Simulation summary

## the reaction AlHF2* → AlHF* + F* on Ir(111)
harmonic transition-state theory on rev-vdW-DF2 results
remark: this method missed its lab check on barriers; no saddle was found on the path
log10 of the reaction probability per gas-surface collision at 300 °C: 0.0

## dissociation of adsorbed (CH₃)₃CNH₂ into adsorbed CH₃C(CH₂)(CH₃)NH₂ and H on C₂H₅-precovered Ru(0001) (4.9 C₂H₅ per nm²), A = 1.02 nm²
harmonic transition-state theory on rev-vdW-DF2 results
remark: this method missed its lab check on clean surfaces' barriers; the layer has a lower arrangement that the search missed; the layer rearranges into a higher form than its reference, and a lower one may exist; the search may have missed a lower arrangement of the layer; any barrier to entering the layer is left out; may be too fast, as any rise to the separated fragments isn't counted
base-10 logarithm of the reaction probability per incident gas molecule at 300 °C, if not blocked by the layer: -6.8

## reaction Ni(Me-amd)2* → Ni(CH3NC(CH3)NCH2)(Me-amd)* + H* on Al/Ni-terminated NiAl(110) precovered with 21.9 Ni per nm², 1.64 nm² cell, Me-amd: N,N'-dimethylacetamidinate
harmonic transition-state theory on RPBE//rev-vdW-DF2 results
remark: the program warned about an electronic state; may be too fast, as any rise to the separated fragments isn't counted
log10 of the reaction probability per gas-surface collision at 300 °C: -4.5

## dissociation of adsorbed MoO₂I₂ into adsorbed MoOI₂ and O on B-precovered Mo(321) (16.2 B atoms per nm²), A = 1.11 nm²
harmonic transition-state theory on rev-vdW-DF2 results
remark: this method missed its lab check on clean surfaces' barriers; the saddle has no imaginary mode on a rigid slab; the surface itself rearranges; the search may have missed a lower arrangement of the layer; may be too fast, as any rise to the separated fragments isn't counted
log10 of the reaction probability per gas-surface collision at 300 °C: 0.0